r2SCAN predicts that Sn substituting for Si at the NiSi(001)/Si(001) interface (2D concentration of 1.12×10¹⁴ atoms per cm²) (remark: the contact is strongly strained; an idealized interface; this method failed its lab check) has an interfacial segregation energy (Si bulk reference) of -0.68 eV, an impurity segregation energy (interface minus bulk NiSi) of -1.19 eV and a transfer energy from bulk Si to bulk NiSi of 0.51 eV. HSE06 predicts that As substituting for Si at the NiSi₂(001)/Si(001) interface (2D concentration of 1.69×10¹⁴ atoms per cm²) (remark: an idealized interface; the same calculation in r2SCAN failed its lab check) has an interfacial segregation energy (Si bulk reference) of -0.31 eV, an impurity segregation energy (interface minus bulk NiSi₂) of -0.66 eV and a transfer energy from bulk Si to bulk NiSi₂ of 0.36 eV. r2SCAN predicts that crystalline CdRh/HfO₂ (remark: a learned potential made the glass) has a work function Φ of the detached electrode of 4.482 eV and an unrelaxed work of separation of 1.043 J m-2. r2SCAN+rVV10 with dielectric-dependent hybrid r2SCAN band edges predicts that F-43m AlSb(110) on P-4m2 CdZnTe2(100) [zincblende (110)], fit 2 (remark: not checked against measurements) has a VBM of AlSb relative to CdZnTe₂ of 0.40 eV and a CBM of AlSb relative to CdZnTe₂ of 0.27 eV. r2SCAN+rVV10 with HSE06 band edges predicts that 1L-PtS₂/1L-MoSi₂N₄ has a CBM of PtS₂ relative to MoSi₂N₄ of -0.681 eV. r2SCAN with HSE06 band edges predicts that Ag3Sb on 3C-SiC(110) (remark: this method failed its lab check) has a Φ_Bn of 0.47 eV and a Φ_Bp of 1.75 eV. r2SCAN+rVV10 predicts that AlN(11-20) on an Al(111) substrate (remark: an idealized interface; this method failed its lab check) has a high-frequency (clamped-ion) inverse interface capacitance of -0.2 m²/F and a clamped-ion EOT penalty of -0.1 angstrom. r2SCAN+rVV10 gives Ta₂C(01-11) on a cubic GeTe(100) substrate a minimum distance across the interface d_min of 2.61 angstrom and an interface dipole Δ of 0.23 eV. r2SCAN+rVV10 with HSE06 band edges predicts that R-3m AgScO2(01-12) on Imma Ca3GeO(121) has a VBM of AgScO₂ relative to Ca₃GeO of -3.29 eV and a CBM of AgScO₂ relative to Ca₃GeO of -0.38 eV. r2SCAN with HSE06 band edges gives the O-terminated diamond(110)–Cr₃Ge interface (remark: this method failed its lab check) a Φ_Bn of 3.07 eV and a Φ_Bp of 2.22 eV. r2SCAN predicts that crystalline Hf₃Nb/HfO₂, interfacial oxygen 2 nm⁻² (remark: a learned potential made the glass; this method failed its lab check) has an effective metal work function of 3.572 eV. r2SCAN+rVV10 with HSE06 band edges gives a film of PdCoO₂(01-15) on MgCN₂(11-20) (remark: this method failed a lab check: a barrier's change between two metals on one substrate) a Φ_Bn of 2.58 eV and a Φ_Bp of 2.45 eV. r2SCAN+rVV10 predicts that Mo(100) on a PtGeSe(010) substrate (remark: this method failed a lab check: work of separation) has a separation work of 2.88 J m-2. r2SCAN+rVV10 predicts that MnIr(112) on a Bi₂SiO₅(110) substrate has a minimum distance across the interface d_min of 1.83 angstrom and an interface dipole Δ of 0.80 eV. r2SCAN predicts that crystalline Ni₃Al/ZrO₂ (remark: a learned potential made the glass; this method failed its lab check) has an effective metal work function of 4.205 eV. r2SCAN+rVV10 gives Ru(0001)/monolayer PtSe₂ an unrelaxed work of separation W_sep of 1.873 J m-2, a sheet-to-surface distance of 2.289 angstrom, a WF of the contact of 5.136 eV and a change in E_vac after adding the 2D layer of -0.077 eV. r2SCAN with HSE06 band edges predicts that NbS on GaAs(110) (remark: this method failed its lab check) has a Φ_Bn of 1.15 eV and a Φ_Bp of 0.08 eV. r2SCAN+rVV10 gives R32 Ni3Se2(10-11) on I-42d MgSiAs2(001) (remark: this method failed a lab check: work of separation) a separation work of 1.27 J m-2. r2SCAN+rVV10 gives P2/c GdTaO4(001) on P-4m2 AlGaAs2(112) [zincblende (110)] a separation work of 1.08 J m-2, a minimum distance across the interface d_min of 1.79 angstrom and an interface dipole Δ of -0.91 eV. r2SCAN+rVV10 gives LaBi(100) on an AlF₃(10-14) substrate (remark: this method failed a lab check: work of separation) a separation work of 0.72 J m-2. r2SCAN gives the AlN(000-1)–Mg₅Ga₂ interface an interface energy per unit area of 1.42 J m-2. r2SCAN+rVV10 with HSE06 band edges predicts that the ZnSnAs₂(100)/cubic CdSe(100) heterojunction, fit 3 (remark: not checked against measurements) has a VBM of ZnSnAs₂ relative to CdSe of 0.62 eV and a CBM of ZnSnAs₂ relative to CdSe of -0.13 eV. r2SCAN+rVV10 predicts that Fd-3m MgCu2(110) on Pna21 BeSiN2(010) has a minimum distance across the interface d_min of 1.89 angstrom and an interface dipole Δ of -0.56 eV. r2SCAN with HSE06 band edges predicts that the GaN(000-1)–TaN interface (remark: this method failed its lab check) has a Φ_Bn of 0.66 eV and a Φ_Bp of 2.49 eV. Measurements on TaN on GaN find a Schottky barrier for electrons of 0.7 eV (approximate value). r2SCAN+rVV10 gives Pt(001) on Al2O3(0001) (corundum structure) (remark: this method failed a lab check: a work of adhesion's change between two substrates) an ideal work of separation (W_sep) of 1.33 J m-2, a W_adh (upper limit 2 × metal surface energy) of 1.33 J m-2 and a Young contact angle θ_Y of 118 deg. Experimentally, Pt on Al2O3 (α) has a work of adhesion of 2.16 J/m² ((0001) face, liquid metal, sessile drop). r2SCAN predicts that SiO₂(amorphous)/HfO₂(largely crystalline) with a layer of 50% B–50% Sc mixed oxide containing 10.9×10¹⁴ cations/cm² (remark: a learned potential made the glass; this method failed its lab check) has a threshold voltage shift of -0.246 V, an extra thickness of 3.192 angstrom and an energy relative to the crystalline oxide, normalised per cation of 0.123 eV. r2SCAN gives a Si₀.₆La₀.₄O₁.₈/Ge gate stack (remark: a learned potential made the glass; this method failed its lab check) a volumetric mass density of the gate dielectric of 4.076 g/cm3 and an insulator ε_∞ of 2.962. r2SCAN+rVV10 with HSE06 band edges predicts that the CeO₂(111)/Cu₂CdSiSe₄(010) heterojunction has a VBM of CeO₂ relative to Cu₂CdSiSe₄ of -2.00 eV and a CBM of CeO₂ relative to Cu₂CdSiSe₄ of -0.10 eV. r2SCAN+rVV10 predicts that the BeTe(110)/CuGaSe₂(110) heterojunction, fit 3 (remark: this method missed its lab check) has a VBM of BeTe relative to CuGaSe₂ of -0.20 eV and a CBM of BeTe relative to CuGaSe₂ of 1.26 eV. r2SCAN+rVV10 gives MgAu(110) on a SrRuO₃(100) substrate a separation work of 2.10 J m-2, a minimum distance across the interface d_min of 1.89 angstrom and a V_CPD of -0.78 eV. r2SCAN+rVV10 gives NiTiO₃(0001) on an AcCl₃(10-10) substrate a separation work of 0.29 J m-2, a minimum distance across the interface d_min of 2.24 angstrom and an interface dipole Δ of -1.22 eV. r2SCAN gives the GaN(0001)–PdGa₅ interface an interface energy per unit area of 0.99 J m-2.